{"formula": "the gas-phase dissociative electron attachment e⁻ + BHBr → BH + Br⁻", "xc": "PBE0-D3(BJ)//ωB97X-D3(BJ)", "remark": "not checked against measurements", "reaction threshold energy from thermochemistry at 0 K [eV]": 0.74}
{"formula": "β-silicon nitride", "case": "substitutional Ge on the N site, charge +2, spin 1/2, on the N site with 3 Si at a mean 1.73 Å, about C1 symmetry, nucleus: Si with 3 N at 1.68 to 1.70 Å and 1 Ge at 2.35 Å, 2.35 Å from the atom with the most spin", "xc": "DD-PBE0 on HSE06 geometries", "remark": "this charge is never the stable one", "∫(ρ↑ − ρ↓) dV over the atom's Voronoi cell [electrons]": 0.153}
{"formula": "rearranged form of amorphous Al2O3 with OH, after replacing 1.8 OH per nm² by Br", "case": "reaction OH(surface) + HBr(g) → Br(surface) + H2O(g), 1.11 nm² cell", "xc": "RPBE//r2SCAN+rVV10", "remark": "not checked against measurements; a rebuilt layer, which a real surface needn't reach; one patch of a glass that a learned potential made", "mean reaction energy between zero coverage and this coverage [eV]": -0.01, "mean reaction energy between 0.9 nm⁻² and this coverage [eV]": 0.24}
{"formula": "the reaction Al(Me-amd)I* → AlI* + Me-amd* on Al-terminated θ-CuAl2(001)", "case": "Me-amd: N,N'-dimethylacetamidinate", "xc": "RPBE//rev-vdW-DF2", "remark": "this method puts whole depositions too far uphill", "reaction energy at infinite separation of the adsorbed species [eV]": -0.12}
{"formula": "TiC", "sg": "Fm-3m", "case": "Pt migration by the vacancy mechanism, on C's site, paired with a vacancy of C", "xc": "r2SCAN", "remark": "not checked against measurements", "vacancy–solute binding energy, positive for attraction [eV]": 0.23}
{"formula": "first transition state in the aqueous oxidation of the Ge-Si bond of Ge(SiH3)(OH)2-SiH3 (a cluster model of SiGe) by H2O2", "case": "4 further explicit waters, etchant at 1 mol/L, multistep oxidation; at this point: Si-O forms and 2 H transfers", "xc": "B3LYP-D4/C-PCM", "length of the Ge–Si bond to the leaving group [angstrom]": 2.430, "imaginary frequency magnitude [cm^-1]": 710}
{"formula": "P substituting for Al at the Σ3 (112)[1-10] symmetric tilt grain boundary in CsCl-type NiAl", "case": "2.49 solute atoms per nm²", "xc": "PBEsol + Landauer transport", "remark": "the same calculation in r2SCAN missed its lab check on pure metals' clean boundaries; may not be converged", "excess specific resistance relative to the clean boundary [fΩ m²]": 0.135, "AR [fΩ m²]": 0.415, "average electron reflection coefficient [%]": 30.4, "G/A (Landauer) [×10¹⁵ S/m²]": 0.7312}
{"formula": "bare AlN(10-10)", "case": "recoil ejection of Al from the surface, kick along the outward normal to the Al atom, which has 3 Al-N bonds to the surface and lies 0.21 Å below the highest atom, 0.93 nm² cell at 0 K, one trajectory after a recoil of 13.92 eV", "xc": "r2SCAN molecular dynamics", "magnetic moment from the spin density inside the Al's atomic spheres at a simulation time of 5.49 fs [μ_B]": 0.00, "magnetic moment from the spin density inside the Al's atomic spheres at a simulation time of 11.51 fs [μ_B]": 0.19, "magnetic moment from the spin density inside the Al's atomic spheres at a simulation time of 17.22 fs [μ_B]": 0.21, "magnetic moment from the spin density inside the Al's atomic spheres at a simulation time of 25.21 fs [μ_B]": 0.01, "magnetic moment from the spin density inside the Al's atomic spheres at a simulation time of 34.24 fs [μ_B]": 0.01, "magnetic moment from the spin density inside the Al's atomic spheres at a simulation time of 42.66 fs [μ_B]": 0.01}